Calculations on an O atom (bonded to 2 In and 1 Ga at 1.84 to 2.12 Å) in low-density non-crystalline InGaZnO<sub>4</sub> (mass density 5.24 g/cm³) (sample 1, generated by quenching, no defect introduced) with LAK on r2SCAN geometries (remark: such values missed their lab check; a learned potential made the glass) yield a NQCC C_Q for ¹⁷O of 4.07 MHz.